Relaxed structures from a DFT study of these cases:
- HfCl4 adsorbed on a full inhibitor layer of (tert-butyl)(dimethylamino)dimethylsilane (bound by SiMe2(tBu)(NMe2) → SiC8H20N* + ½ H2; 2.0 per nm²) on bare W(110)
- the reaction [C8H20NSi]* + HfCl4 → Cl* + [C8H20NSi]HfCl3* at a full inhibitor layer of (tert-butyl)(dimethylamino)dimethylsilane (bound by SiMe2(tBu)(NMe2) → SiC8H20N* + ½ H2; 2.0 per nm²) on bare W(110)
- the reaction HfCl4 → HfCl3* + Cl* at a full inhibitor layer of (tert-butyl)(dimethylamino)dimethylsilane (bound by SiMe2(tBu)(NMe2) → SiC8H20N* + ½ H2; 2.0 per nm²) on bare W(110)
- HfCl4 adsorbed on a full inhibitor layer of (tert-butyl)(dimethylamino)dimethylsilane (bound by SiMe2(tBu)(NMe2) → SiC8H20N* + ½ H2; 2.0 per nm²), less one molecule per cell, on bare W(110)
- the reaction HfCl4 → HfCl3* + Cl* at a full inhibitor layer of (tert-butyl)(dimethylamino)dimethylsilane (bound by SiMe2(tBu)(NMe2) → SiC8H20N* + ½ H2; 2.0 per nm²), less one molecule per cell, on bare W(110)

They can include metastable forms and reference structures, such as a clean host or a free molecule. Learned potentials proposed many of the starting structures, and made any amorphous part.

A slab (C16Cl4H40HfN2Si2W84), relaxed in r2SCAN+rVV10 with the first 42 atoms held:
149
Lattice="12.9382 0 0 -5.9863 11.47 0 0 0 27.5" pbc="T T F"
W 3.862 0.273 6
W 11.586 0.819 6
W 6.373 1.365 6
W 1.159 1.912 6
W 8.883 2.458 6
W 3.669 3.004 6
W -1.545 3.55 6
W 6.179 4.096 6
W 0.965 4.643 6
W 8.69 5.189 6
W 3.476 5.735 6
W -1.738 6.281 6
W 5.986 6.827 6
W 0.772 7.374 6
W 8.497 7.92 6
W 3.283 8.466 6
W -1.931 9.012 6
W 5.793 9.558 6
W 0.579 10.104 6
W -4.635 10.651 6
W 3.09 11.197 6
W 0 0 8.235
W 7.724 0.546 8.235
W 2.51 1.092 8.235
W 10.235 1.639 8.235
W 5.021 2.185 8.235
W -0.193 2.731 8.235
W 7.531 3.277 8.235
W 2.317 3.823 8.235
W 10.042 4.37 8.235
W 4.828 4.916 8.235
W -0.386 5.462 8.235
W 7.338 6.008 8.235
W 2.124 6.554 8.235
W -3.09 7.101 8.235
W 4.635 7.647 8.235
W -0.579 8.193 8.235
W 7.145 8.739 8.235
W 1.931 9.285 8.235
W -3.283 9.832 8.235
W 4.441 10.378 8.235
W -0.772 10.924 8.235
W 6.016 6.807 10.427
W 3.254 8.486 10.427
W 3.856 0.266 10.482
W 11.589 0.818 10.497
W 6.364 1.353 10.478
W 1.159 1.912 10.468
W 8.891 2.47 10.478
W 3.666 3.005 10.497
W -1.539 3.557 10.482
W 6.171 4.088 10.471
W 0.972 4.644 10.495
W 8.693 5.187 10.467
W 3.472 5.729 10.465
W -1.752 6.277 10.475
W 0.765 7.361 10.474
W 8.504 7.933 10.474
W -1.917 9.017 10.475
W 5.798 9.564 10.465
W 0.577 10.107 10.467
W -4.641 10.649 10.495
W 3.098 11.205 10.471
W 4.635 7.647 12.463
W 12.906 -0.001 12.619
W 7.739 0.561 12.62
W 10.24 1.657 12.633
W 5.016 2.167 12.634
W 7.517 3.262 12.62
W 2.349 3.825 12.619
W -0.343 5.466 12.643
W 7.323 6.01 12.552
W -3.091 7.126 12.624
W -0.578 8.167 12.623
W 1.946 9.283 12.552
W -3.326 9.828 12.643
W 2.533 1.064 12.709
W -0.216 2.76 12.709
W 10.009 4.371 12.713
W 2.144 6.573 12.749
W 7.125 8.72 12.75
W -0.739 10.922 12.713
W 4.827 4.914 12.753
W 4.442 10.38 12.753
C -0.099 4.048 14.598
H -0.159 5.197 14.648
H -3.51 10.098 14.649
C -3.568 11.247 14.598
H 9.228 6.528 14.896
H 0.039 8.764 14.9
Hf 4.635 7.648 15.001
H 10.234 1.494 15.12
H 5.026 2.33 15.114
H 0.867 3.916 15.109
N 9.97 4.548 15.084
N -0.7 10.745 15.084
H -4.534 11.38 15.109
H 7.863 4.609 15.242
H 1.407 10.679 15.246
H 6.71 0.849 15.269
H 8.551 2.972 15.274
H -1.957 6.413 15.26
H -1.713 8.882 15.263
Cl 5.194 5.249 15.377
Cl 2.247 6.998 15.365
Cl 7.024 8.299 15.365
Cl 4.08 10.048 15.378
C -2.934 5.978 15.468
C -0.736 9.316 15.47
C 8.693 4 15.612
C 0.578 11.292 15.612
Si 3.843 0.184 15.747
Si -1.523 3.642 15.748
H 11.771 1.195 15.898
C 10.901 1.855 15.918
C 4.36 1.971 15.913
H 3.491 2.632 15.896
H -3.186 6.116 16.526
H -0.485 9.18 16.529
H 8.67 4.028 16.708
H 0.599 11.269 16.708
H 10.367 1.684 16.858
H 4.897 2.141 16.851
H 0.453 5.687 16.903
H -4.126 9.619 16.91
H 1.459 0.68 17.298
H 0.867 3.161 17.299
H -1.09 6.41 17.368
H -2.585 8.891 17.372
C -1.047 4.215 17.526
C -2.619 11.086 17.527
C -0.391 5.601 17.588
C -3.28 9.703 17.592
C 2.314 0.645 17.978
C 0.011 3.192 17.979
H 2.725 1.653 18.057
H -0.395 2.182 18.058
H 9.991 4.952 18.342
H -0.722 10.343 18.344
H 5.049 0.618 18.529
H 10.216 3.208 18.534
C 10.732 4.171 18.529
C -1.459 11.128 18.529
H -0.007 5.775 18.6
H -3.663 9.532 18.606
H 1.93 0.367 18.966
H 0.393 3.472 18.967
H -1.818 4.335 19.542
H -1.847 10.97 19.543

A slab (C16H40N2Si2W84), relaxed in r2SCAN+rVV10 with the first 42 atoms held:
144
Lattice="12.9382 0 0 -5.9863 11.47 0 0 0 27.5" pbc="T T F"
W 3.862 0.273 6
W 11.586 0.819 6
W 6.373 1.365 6
W 1.159 1.912 6
W 8.883 2.458 6
W 3.669 3.004 6
W -1.545 3.55 6
W 6.179 4.096 6
W 0.965 4.643 6
W 8.69 5.189 6
W 3.476 5.735 6
W -1.738 6.281 6
W 5.986 6.827 6
W 0.772 7.374 6
W 8.497 7.92 6
W 3.283 8.466 6
W -1.931 9.012 6
W 5.793 9.558 6
W 0.579 10.104 6
W -4.635 10.651 6
W 3.09 11.197 6
W 0 0 8.235
W 7.724 0.546 8.235
W 2.51 1.092 8.235
W 10.235 1.639 8.235
W 5.021 2.185 8.235
W -0.193 2.731 8.235
W 7.531 3.277 8.235
W 2.317 3.823 8.235
W 10.042 4.37 8.235
W 4.828 4.916 8.235
W -0.386 5.462 8.235
W 7.338 6.008 8.235
W 2.124 6.554 8.235
W -3.09 7.101 8.235
W 4.635 7.647 8.235
W -0.579 8.193 8.235
W 7.145 8.739 8.235
W 1.931 9.285 8.235
W -3.283 9.832 8.235
W 4.441 10.378 8.235
W -0.772 10.924 8.235
W 3.861 0.265 10.482
W 11.597 0.828 10.48
W 6.365 1.351 10.475
W 1.158 1.912 10.467
W 8.891 2.473 10.475
W 3.659 2.995 10.48
W -1.543 3.559 10.483
W 6.18 4.096 10.465
W 0.963 4.635 10.477
W 8.686 5.189 10.47
W 3.476 5.736 10.469
W -1.753 6.275 10.473
W 5.985 6.827 10.472
W 0.766 7.369 10.468
W 8.504 7.925 10.469
W 3.284 8.466 10.472
W -1.915 9.018 10.474
W 5.793 9.556 10.469
W 0.584 10.105 10.469
W -4.631 10.658 10.478
W 3.089 11.199 10.466
W 12.909 0.007 12.62
W 7.75 0.548 12.619
W 10.245 1.656 12.624
W 5.012 2.168 12.623
W 7.507 3.278 12.618
W 2.347 3.815 12.619
W 4.815 4.919 12.64
W -0.337 5.465 12.638
W 7.302 6.026 12.603
W 2.161 6.558 12.637
W -3.109 7.122 12.621
W -0.557 8.171 12.619
W 7.11 8.737 12.636
W 1.968 9.266 12.604
W -3.331 9.83 12.641
W 4.454 10.376 12.639
W 2.541 1.065 12.704
W -0.222 2.755 12.703
W 10.005 4.364 12.735
W 4.635 7.647 12.653
W -0.733 10.927 12.734
C -0.052 4.032 14.575
H -0.093 5.183 14.624
H -3.566 10.114 14.634
C -3.608 11.265 14.581
H 9.185 6.468 14.99
H 0.085 8.828 15.014
H 0.924 3.889 15.065
N 10.018 4.525 15.131
N -0.739 10.776 15.132
H -4.581 11.411 15.075
H -1.985 6.431 15.238
H -1.683 8.874 15.245
H 10.398 1.445 15.298
H 4.887 2.386 15.271
H 7.913 4.503 15.33
H 1.366 10.782 15.328
H 6.613 0.921 15.37
H 8.667 2.901 15.387
C -2.926 5.955 15.516
C -0.743 9.348 15.528
C 8.775 3.939 15.702
C 0.509 11.358 15.695
Si 3.769 0.176 15.774
Si -1.437 3.664 15.779
C 4.231 1.969 16.044
H 3.332 2.588 16.037
H 11.953 1.261 16.067
C 11.048 1.873 16.069
H -3.103 6.082 16.59
H -0.578 9.232 16.605
H 0.56 5.81 16.699
H -4.236 9.536 16.733
H 8.782 3.993 16.798
H 0.505 11.314 16.792
H 10.547 1.743 17.033
H 4.735 2.104 17.007
H 1.31 0.591 17.235
H 1.043 3.303 17.243
H -0.963 6.532 17.231
H -2.714 8.802 17.25
C -0.238 5.745 17.444
C -0.875 4.348 17.497
C -3.428 9.598 17.467
C -2.776 10.988 17.503
C 2.128 0.514 17.956
C 0.218 3.368 17.959
H 2.53 1.516 18.116
H -0.169 2.361 18.118
H 10.184 5.085 18.37
H 0.211 5.975 18.418
H -3.865 9.378 18.449
H -0.909 10.234 18.387
H 4.816 0.493 18.64
C -1.976 4.345 18.566
C -1.671 10.995 18.568
H 10.481 3.368 18.66
H 1.694 0.178 18.905
H 0.641 3.712 18.91
H -1.541 4.587 19.543
H -2.108 10.783 19.552

A slab (C16Cl4H40HfN2Si2W84), relaxed in r2SCAN+rVV10 with the first 42 atoms held:
149
Lattice="12.9382 0 0 -5.9863 11.47 0 0 0 27.5" pbc="T T F"
W 3.862 0.273 6
W 11.586 0.819 6
W 6.373 1.365 6
W 1.159 1.912 6
W 8.883 2.458 6
W 3.669 3.004 6
W -1.545 3.55 6
W 6.179 4.096 6
W 0.965 4.643 6
W 8.69 5.189 6
W 3.476 5.735 6
W -1.738 6.281 6
W 5.986 6.827 6
W 0.772 7.374 6
W 8.497 7.92 6
W 3.283 8.466 6
W -1.931 9.012 6
W 5.793 9.558 6
W 0.579 10.104 6
W -4.635 10.651 6
W 3.09 11.197 6
W 0 0 8.235
W 7.724 0.546 8.235
W 2.51 1.092 8.235
W 10.235 1.639 8.235
W 5.021 2.185 8.235
W -0.193 2.731 8.235
W 7.531 3.277 8.235
W 2.317 3.823 8.235
W 10.042 4.37 8.235
W 4.828 4.916 8.235
W -0.386 5.462 8.235
W 7.338 6.008 8.235
W 2.124 6.554 8.235
W -3.09 7.101 8.235
W 4.635 7.647 8.235
W -0.579 8.193 8.235
W 7.145 8.739 8.235
W 1.931 9.285 8.235
W -3.283 9.832 8.235
W 4.441 10.378 8.235
W -0.772 10.924 8.235
W 3.072 11.211 10.438
W 3.868 0.261 10.482
W 11.592 0.83 10.479
W 6.353 1.352 10.492
W 1.148 1.896 10.462
W 8.895 2.471 10.475
W 3.669 3.002 10.48
W -1.543 3.555 10.484
W 6.181 4.093 10.454
W 0.965 4.637 10.481
W 8.689 5.19 10.467
W 3.477 5.74 10.479
W -1.748 6.269 10.481
W 5.985 6.831 10.476
W 0.757 7.365 10.458
W 8.506 7.926 10.468
W 3.275 8.46 10.472
W -1.916 9.029 10.485
W 5.808 9.564 10.468
W 0.579 10.107 10.481
W -4.641 10.644 10.493
W 7.762 0.572 12.607
W 2.548 1.095 12.625
W 10.241 1.671 12.629
W 5.04 2.234 12.642
W 7.498 3.289 12.62
W 2.341 3.767 12.596
W 7.327 5.996 12.578
W -3.056 7.106 12.615
W -0.544 8.144 12.613
W 1.925 9.281 12.58
W -3.265 9.793 12.642
W 4.409 10.404 12.609
W 12.902 0.002 12.743
W -0.231 2.749 12.708
W 10.001 4.375 12.723
W 4.823 4.927 12.676
W -0.306 5.433 12.667
W 2.135 6.535 12.671
W 4.641 7.745 12.664
W 7.187 8.699 12.714
W -0.747 10.926 12.847
C -2.672 11.148 14.386
H 2.604 0.562 14.581
C -0.193 3.93 14.63
Cl 3.85 6.373 14.608
H -0.116 5.076 14.685
H -3.319 10.266 14.704
H -3.482 6.732 14.822
Hf 5.495 9.725 15.016
H 2.106 11.353 14.983
H 0.76 3.688 15.126
N 9.965 4.691 15.11
H 1.306 9.169 15.075
H 10.1 1.52 15.189
H -1.761 6.44 15.234
N 0.06 10.874 15.212
Cl 0.098 0.13 15.314
H 7.024 1.281 15.324
H 5.154 2.415 15.26
H 8.342 3.331 15.302
H 7.887 5.042 15.284
Cl 7.266 8.095 15.305
H -0.419 8.804 15.283
C -2.78 6.118 15.43
C 7.215 0.235 15.555
C 8.629 4.327 15.648
C 0.384 9.485 15.582
Si 4.487 0.037 15.802
Si -1.629 3.664 15.803
C 4.633 1.88 16.066
C 10.489 2.01 16.094
H 3.635 2.323 16.13
H -3.05 6.337 16.471
H 7.486 0.131 16.614
H 11.168 1.308 16.567
H -3.27 9.127 16.587
H 8.622 4.347 16.745
H 0.569 9.387 16.658
H 9.639 2.144 16.768
H 0.62 5.506 16.809
Cl 3.929 9.715 16.808
H 5.164 2.106 16.996
H -1.66 8.615 17.11
H 1.884 0.069 17.197
H 0.754 2.932 17.284
H -0.827 6.404 17.281
C -2.497 9.274 17.345
C -1.011 4.228 17.541
C -0.209 5.537 17.521
C -2.07 10.743 17.459
C 2.696 0.088 17.925
C -0.05 3.112 18.003
H 2.952 1.13 18.127
H -0.564 2.164 18.175
H -2.916 8.94 18.302
H -0.093 10.278 18.318
H 10.132 5.182 18.366
H 0.222 5.714 18.513
C -0.978 10.881 18.53
C -2.132 4.351 18.581
H 5.331 0.448 18.656
H 10.21 3.438 18.656
H 0.418 3.408 18.949
H -3.675 11.127 18.857
H -1.373 10.547 19.496
H -1.699 4.537 19.572
